Crystal & Symmetry & System & experiment & Functional & Remark & Result \\
\hline
Zr$_{2}$V$_{3}$Cr & R-3m, No. 166 & $\mathrm{Ti_{V}}$, on 1 of 12 sublattice sites & - & mBEEF & - & N(E) within ~0.4 eV of E$_{F}$ 1.355 states/eV per atom \\
VPd$_{2}$NiGe$_{2}$ (1 0 0) surface & P2$_{1}$/m, No. 11 & 6.2 Å thick film & - & HSEsol & - & work function Φ 4.73 eV \\
SrCuBiS3 & P21/m & - & - & r2SCAN & - & V/N 23.7 Å^3/atom \\
Mg$_{4}$Pt$_{2}$GaGe & - & (11-20) thin film, ca. 11 Å thick, in the ordered crystal's own setting & - & vdW-DF3-opt1 & doubtful & N(E) within ~0.2 eV of E$_{F}$ 0.403 states/eV per atom \\
Y$_{3}$NiAlS$_{7}$ & P6$_{3}$, No. 173 & - & - & PET-OMat-S (machine-learned potential) & - & formation energy per atom -1.58 eV/atom \\
Sc$_{5}$Ga$_{3}$ & C2/m, No. 12 & $\mathrm{Al_{Ga}}$ (site 2 of 2), on 1 of 12 sublattice sites & - & HSE06 & - & ΔE$_{sub}$ 0.58 eV \\
CrTa$_{2}$NbC$_{4}$ & R3m, No. 160 & - & - & HSE06 & - & N(E) within ~0.4 eV of E$_{F}$ 0.229 states/eV per atom; spin polarization near the Fermi level -8.22 %; maximum spin magnetic moment on a single atom 2.502 Bohr magnetons \\
Mg$_{2}$Pt$_{4}$Pd$_{2}$B & - & (101) thin film, film thickness ~9 Å, {111}-oriented with respect to the parent cubic axes & - & PBEsol & - & unit cell dimension a 5.630 Å; unit cell dimension b 9.932 Å; ⟨d$_{NN}$⟩ 2.229 Å; vertical height h between the lowest and highest atoms 7.099 Å \\
ScInN$_{2}$ & C2/c, No. 15 & neutral $\mathrm{N_{i}}$, relative to the pure elements, supercell of 32 atoms & - & WC & doubtful: it includes the strain energy of another functional's geometry & defect formation energy 3.09 eV \\
PtNi$_{3}$Cu$_{2}$Al$_{4}$ (11-20) surface & P3m1, No. 156 & 8.0 Å thick film & - & r2SCAN+rVV10 & - & work function Φ 4.75 eV \\
Ga5Al2Sb7 & P1 & neutral Sb-on-Ga antisite (site 2 of 3), 28-atom cell, from the pure elements & - & r2SCAN & doubtful: it includes the strain energy of another functional's geometry & defect formation energy 2.13 eV \\
technetium(III) bromide & Pmmn, No. 59 & - & - & HSE06 & - & N(E) within ~0.4 eV of E$_{F}$ 0.421 states/eV per atom \\
silicon(IV) selenide & P2$_{1}$/c, No. 14 & $\mathrm{Be_{Si}}$ (site 2 of 2), on 1 of 8 sublattice sites & undoped SiSe2 (phase not stated): band gap 2.4 eV & HISS & - & calculated largest energy gap near the Fermi level 2.702 eV; calculated electronic gap between occupied and empty levels 2.702 eV \\
FeAlGe & P42/mmc & - & - & r2SCAN+rVV10 & - & formation energy per atom 0.02 eV/atom \\
VPt$_{4}$Pd$_{2}$ & C2/m, No. 12 & neutral vanadium-on-platinum antisite (next to 3 Pd, 8 Pt and 1 V), supercell of 28 atoms & - & r2SCAN+SOC & - & N(E) within ~0.4 eV of E$_{F}$ 0.915 states/eV per atom \\
PtSbSe (0 0 1) surface & P2$_{1}$3, No. 198 & 9.5 Å thick film & - & rev-vdW-DF2 & doubtful: it includes the strain energy of another functional's geometry & surface energy σ 0.58 J/m2 \\
YTa$_{3}$N$_{6}$ & P2$_{1}$/m, No. 11 & $\mathrm{As_{N}}$ (site 6 of 6), on 1 of 24 sublattice sites & - & HSE06 & doubtful: the cells may differ in a second way, such as a distortion that only some of them made, so their differences needn't come from the stated change & lattice parameter c 9.333 Å; volumetric strain based on volume per atom 7.464 % \\
TiPtAu (1 1 0) surface & I4mm, No. 107 & 9.4 Å thick film & - & LDA & doubtful: it includes the strain energy of another functional's geometry & surface energy σ 2.03 J/m2 \\
dicesium uranium hexabromide (1 1 1) surface & Fm-3m, No. 225 & 12.7 Å thick film & - & HISS & - & CBM depth below vacuum 2.88 eV \\
Mg$_{8}$AuAl$_{2}$ (0 0 1) surface & Immm, No. 71 & 7.1 Å thick film & - & HSE06 & doubtful & N(E) within ~0.2 eV of E$_{F}$ 0.512 states/eV per atom \\
SiSTe & P2$_{1}$/c, No. 14 & - & - & vdW-DF-cx & - & electron effective mass m* 0.57 m₀ \\
Zr$_{2}$AsN & - & (110) thin film, approximately 8 Å thick, {100} in cubic notation, with phosphorus replacing the outermost arsenic & - & AM05 & - & calculated band gap E$_{g}$ 0.00 eV \\
Ti$_{5}$C$_{3}$P$_{2}$ & R-3m, No. 166 & neutral $\mathrm{H_{i}}$, relative to the pure elements, supercell of 40 atoms & - & PBEsol & - & defect formation energy 0.44 eV \\
Mn$_{2}$Ga$_{5}$ & - & (100) thin film, ca. 9 Å thick, outermost gallium exchanged for tin & - & r2SCAN & - & N(E) within ~0.2 eV of E$_{F}$ 0.423 states/eV per atom; spin polarization near the Fermi level -20.73 %; maximum spin magnetic moment on a single atom 3.872 Bohr magnetons \\
MgHfNiZn & F-43m & (110) surface, 8.9 Å film & - & r2SCAN & - & N(E) within ~0.2 eV of E$_{F}$ 0.568 states/eV per atom \\
yttrium orthoscandate & Pnma, No. 62 & $\mathrm{La_{Sc}}$, doped with 25% lanthanum & YScO3 (phase not stated): band gap 5.8 eV (film, co-sputtered on Ge) & PBEsol & - & calculated largest energy gap near the Fermi level 3.949 eV; calculated electronic gap between occupied and empty levels 3.949 eV \\
Y$_{2}$PtSi$_{3}$ & P6/mmm, No. 191 & $\mathrm{Au_{Pt}}$, on 1 of 4 sublattice sites & - & r2SCAN & - & N(E) within ~0.4 eV of E$_{F}$ 0.308 states/eV per atom \\
YScSb$_{2}$ & P-3m1, No. 164 & - & - & LDA & doubtful & N(E) within ~0.4 eV of E$_{F}$ 0.241 states/eV per atom \\
Ta$_{5}$Ru (0 1 0) surface & Cmmm, No. 65 & 6.8 Å thick film & - & PBEsol & - & N(E) within ~0.2 eV of E$_{F}$ 1.029 states/eV per atom \\
Y$_{3}$PdNiCuAl$_{3}$ & P3, No. 143 & neutral $\mathrm{Ni_{i}}$, relative to the pure elements, supercell of 27 atoms & - & r2SCAN & - & defect formation energy 1.11 eV \\
Ni$_{4}$Fe$_{4}$CoPd$_{5}$ & Pm, No. 6 & - & - & EAM (force field) & - & V/N 12.7 Å^3/atom \\
CaMg$_{2}$Cu$_{2}$ & - & (010) thin film, approximately 9 Å thick, indexed in the ordered unit cell, with Cd on the outermost Mg sites & - & LDA & doubtful & N(E) within ~0.2 eV of E$_{F}$ 0.465 states/eV per atom \\